r2SCAN+rVV10 predicts that the etch step HBr(g) → Br (on 1 Ga) + H (on 1 O) (HBr splitting its H-Br bond, starting over Ga and O) on fluorinated β-Ga2O3(010), with 2.9 terminal F and 8.7 bridging F per nm² (1.37 nm² cell) (remark: the surface is metastable, as it has a lower form) has a bromine–hydrogen separation in the transition state for the bond that breaks of 1.56 Å and a lower limit of the transition-state imaginary vibrational frequency of 430 1/cm.

r2SCAN+rVV10 predicts that the reaction Br* + H* → HBr(g) (recombinative desorption) at an atom of a step's edge and a top atom bonded to it (Si-Br and C-H) on otherwise H-passivated 4H-SiC(000-1) surface with bilayer-high steps (2.62 nm² cell) (remark: the saddle may be that of another motion) has a d(Br–H) at the TS (bond formed) of 1.42 Å, a R(C-H) in the transition-state geometry, bond broken of 3.89 Å, a R(Si-Br) in the transition-state geometry, bond broken of 3.18 Å and a lower limit of the transition-state imaginary frequency of 164 1/cm.

r2SCAN+rVV10 gives the etch step HBr(g) → Br (on 2 Mo) + H (on 1 N) (HBr splitting its H-Br bond, starting over Mo and N) on β-Mo$_{2}$N (001), clean surface (1.44 nm² cell) (remark: r2SCAN+rVV10's magnetism here may be an artefact; the surface is metastable, as it has a lower form) an interatomic Br-H distance in the activated complex (bond cleaved by the reaction) of 1.47 Å and a lower limit of the imaginary vibrational frequency at the transition state of 305 1/cm.

r2SCAN+rVV10 gives the reaction Br* + H* → HBr(g) (recombinative desorption) at an adatom and the nearest rest atom (Si-Br and Ge-H) on otherwise clean Si(111)-2x2 adatom structure (1.54 nm² cell) (remark: the saddle may be that of another motion) a d(Br–H) at the TS (bond formed) of 1.52 Å, a R(Ge-H) in the transition-state geometry, bond broken of 2.08 Å, a R(Si-Br) in the transition-state geometry, bond broken of 3.85 Å and a lower limit of the transition-state imaginary frequency of 15 1/cm.

r2SCAN+rVV10 gives the etch step HBr(g) → Br (on 1 Mo) + H (on 2 Mo) (HBr splitting its H-Br bond, starting over Mo and S) on monolayer MoS2, with one top S in 16 missing (1.40 nm² cell) an interatomic Br-H distance in the activated complex (bond cleaved by the reaction) of 1.93 Å and a lower limit of the imaginary vibrational frequency at the transition state of 737 1/cm.